We ran r2SCAN on Ti3Pd2Zn (P4mm) and found that its σ_abs/V for a small spherical nanoparticle in water at λ = 400–700 nm is 16 μm²/μm³ and its σ_abs/V for a small spherical nanoparticle in water at λ = 700–1350 nm is 5.2 μm²/μm³.